We ran transition-state theory on HSE06-D3(BJ)//r²SCAN+rVV10 on the etch step (*O)2HfF2 + HF(g) + H2O(g) → (*O)HfF3 + *OH + H2O(g) (HF breaking the Hf-O back bond, with H2O as the proton's relay; once the site has reacted with 1 HF; Hf in place of the reacting Si atom; the site also has a dative bond to *OH) on α-cristobalite SiO$_2$(101) slab terminated by 4.9 single Si–OH groups per nm² of surface (1.63 nm² surface cell) (remark: r2SCAN+rVV10 missed its lab check on barriers; a lower path may exist; the products lie above the transition state; the saddle may be that of another motion) and found that its log10 of the rate constant of crossing the barrier in s⁻¹ (from an intermediate, 25 °C) is 2.9, its log10 of the rate constant of crossing the barrier in s⁻¹ (from an intermediate, 250 °C) is 7.4 and its log10 of the rate constant of crossing the barrier in s⁻¹ (from an intermediate, 600 °C) is 9.8. We ran HSE06 on r²SCAN geometries on an O atom (bonded to 2 Ga and 1 Zn; 3.05 Å from the defect) at an O vacancy holding one H (charge +1; as H on metal; the missing O was bonded to 2 In and 2 Zn; nearest metals Zn at 1.7 Å, In at 2.3 Å, Zn at 2.4 Å, In at 2.8 Å and Zn at 4.3 Å) in amorphous InGaZnO4 of low density (5.24 g/cm³) (remark: such values missed their lab check; a learned potential made the glass; includes a lasting rearrangement of the glass) and found that its NQCC C_Q for ¹⁷O is 3.97 MHz.